Calculated properties

Crystal	Case	Method	Remark	O 1s XPS binding energy shift (initial-state approximation) referenced to the mean of all O sites in the defect-free film [eV]	Initial-state ΔBE(O 1s) vs. the same atom without the defect [eV]
amorphous indium gallium zinc oxide with an atomic ratio of In:Ga:Zn = 1:4:1	O atom (bonded to 3 Ga and 1 Zn; 3.47 Å from the defect) at an O vacancy (charge 0; the missing O was bonded to 1 In, 1 Ga and 2 Zn; nearest metals Zn at 1.7 Å, In at 1.7 Å, Zn at 1.8 Å, Ga at 2.4 Å and Ga at 3.6 Å)	DFT (r2SCAN)	not checked against measurements; a learned potential made the glass; with the core hole its sign may differ	0.53	0.20
amorphous Ga-Zn oxide (Ga:Zn = 5:1)	O atom (bonded to 3 Ga; 3.92 Å from the defect) at an O vacancy holding one H (charge -1; as H on metal; the missing O was bonded to 3 Ga and 1 Zn; nearest metals Ga at 1.6 Å, Ga at 1.7 Å, Ga at 2.3 Å, Zn at 2.6 Å and Ga at 3.4 Å)	DFT (r2SCAN)	not checked against measurements; a learned potential made the glass; metals trap two of the electrons; without the cell's charged background, about 0.2 eV higher per unit of positive charge; with the core hole its sign may differ	0.21	-0.36
amorphous indium gallium zinc oxide with an atomic ratio of In:Ga:Zn = 2:1:2	O atom (bonded to 1 In, 2 Ga and 1 Zn; 2.57 Å from the defect) at an O vacancy holding two H (charge +2; as one H on metal and a hydroxyl; the missing O was bonded to 2 In and 1 Zn; nearest metals In at 1.8 Å, Zn at 2.5 Å, Zn at 2.7 Å, In at 2.8 Å and Zn at 3.2 Å)	DFT (r2SCAN)	not checked against measurements; a learned potential made the glass; the structure isn't a minimum in HSE06; includes a lasting rearrangement of the glass; without the cell's charged background, about 0.2 eV higher per unit of positive charge; with the core hole its sign may differ	0.65	0.11
amorphous indium gallium zinc oxide with an atomic ratio of In:Ga:Zn = 3:2:1	O atom (neighbours Ga at 1.93 Å (which has 4 O), Zn at 1.97 Å (4 O), Ga at 2.00 Å (4 O), In at 2.21 Å (5 O); 2.47 Å from the defect) at an O vacancy (charge +2; the missing O was bonded to 2 In, 1 Ga and 1 Zn; nearest metals Ga at 2.0 Å, In at 2.1 Å, Zn at 2.2 Å, In at 2.2 Å and In at 3.4 Å)	DFT (r2SCAN)	not checked against measurements; a learned potential made the glass; without the cell's charged background, about 0.2 eV higher per unit of positive charge; with the core hole its sign may differ	1.27	0.85
a-InGaO (In:Ga = 1:1)	O atom (bonded to 1 In and 2 Ga; 2.56 Å from the defect) at an O vacancy with one H 4.3 Å away (charge -1; as H on metal; the missing O was bonded to 1 In and 2 Ga; the metals nearest to the vacant site are Ga at 1.6 Å, Ga at 1.7 Å, In at 1.8 Å, Ga at 2.7 Å and Ga at 4.2 Å)	DFT (r2SCAN)	not checked against measurements; a learned potential made the glass; metals trap two of the electrons, and in HSE06 such forms are almost never as stable as charge +1; without the cell's charged background, about 0.2 eV higher per unit of positive charge; with the core hole its sign may differ	-0.04	-0.17
a-InZnO (In:Zn = 1:3)	O atom (bonded to 4 Zn; 3.76 Å from the defect) at an O vacancy (charge +2; the missing O was bonded to 4 Zn; nearest metals Zn at 2.2 Å, Zn at 2.4 Å, Zn at 2.5 Å, Zn at 2.8 Å and Zn at 3.5 Å)	DFT (r2SCAN)	not checked against measurements; a learned potential made the glass; without the cell's charged background, about 0.2 eV higher per unit of positive charge; with the core hole its sign may differ	0.48	0.24
low-density amorphous InGaZnO₄ (5.24 g/cm³)	O atom (bonded to 1 In, 1 Ga and 1 Zn; 3.71 Å from the defect) at an O vacancy with one H 2.3 Å away (charge +1; as H on metal; the missing O was bonded to 1 In, 1 Ga and 1 Zn; the metals nearest to the vacant site are In at 2.1 Å, Zn at 2.4 Å, Ga at 3.3 Å, In at 3.5 Å and Zn at 3.7 Å)	DFT (r2SCAN)	not checked against measurements; a learned potential made the glass; includes a lasting rearrangement of the glass; without the cell's charged background, about 0.2 eV higher per unit of positive charge; with the core hole its sign may differ	0.08	0.02
a-InGaO (In:Ga = 1:5)	O atom (bonded to 1 In and 2 Ga; 3.13 Å from the defect) at interstitial H (charge -1; as a hydroxyl; nearest metals Ga at 2.5 Å, In at 2.7 Å, Ga at 2.7 Å, Ga at 2.9 Å and Ga at 2.9 Å)	DFT (r2SCAN)	not checked against measurements; a learned potential made the glass; metals trap two of the electrons, and in HSE06 such forms are almost never as stable as charge +1; without the cell's charged background, about 0.2 eV higher per unit of positive charge; with the core hole its sign may differ	0.06	-0.01
amorphous In-Zn oxide (In:Zn = 2:1)	O atom (bonded to 3 In; 3.43 Å from the defect) at an O vacancy holding one H (charge -1; as H on metal; the missing O was bonded to 2 In and 2 Zn; nearest metals Zn at 1.8 Å, In at 1.8 Å, Zn at 2.3 Å, In at 2.3 Å and Zn at 3.3 Å)	DFT (r2SCAN)	not checked against measurements; a learned potential made the glass; the structure isn't a minimum in HSE06; it may ionize in a larger cell; metals trap two of the electrons, and in HSE06 such forms are almost never as stable as charge +1; without the cell's charged background, about 0.2 eV higher per unit of positive charge; with the core hole its sign may differ	-0.16	0.05
a-Ga₂O₃	O atom (bonded to 3 Ga; 2.90 Å from the defect) at interstitial H (charge -1; as H on metal; nearest metals Ga at 1.6 Å, Ga at 2.0 Å, Ga at 3.1 Å, Ga at 3.6 Å and Ga at 3.6 Å)	DFT (r2SCAN)	not checked against measurements; a learned potential made the glass; usually not the lowest form at this charge; without the cell's charged background, about 0.2 eV higher per unit of positive charge; with the core hole its sign may differ	0.03	-0.40
a-InGaO (In:Ga = 2:1)	O atom (bonded to 3 In and 1 Ga; 2.57 Å from the defect) at an O vacancy with one H 2.8 Å away (charge -1; as H on metal; the missing O was bonded to 2 In and 2 Ga; the metals nearest to the vacant site are In at 1.8 Å, Ga at 1.9 Å, In at 2.2 Å, Ga at 2.5 Å and Ga at 3.6 Å)	DFT (r2SCAN)	not checked against measurements; a learned potential made the glass; metals trap two of the electrons, and in HSE06 such forms are almost never as stable as charge +1; includes a lasting rearrangement of the glass; without the cell's charged background, about 0.2 eV higher per unit of positive charge; with the core hole its sign may differ	0.39	0.07
a-InGaO (In:Ga = 1:2)	O atom (bonded to 1 In and 2 Ga; 2.73 Å from the defect) at interstitial H (charge -1; as H on metal; nearest metals Ga at 1.6 Å, In at 2.1 Å, Ga at 2.8 Å, Ga at 2.8 Å and Ga at 2.8 Å)	DFT (r2SCAN)	not checked against measurements; a learned potential made the glass; usually not the lowest form at this charge; without the cell's charged background, about 0.2 eV higher per unit of positive charge; with the core hole its sign may differ	0.37	0.03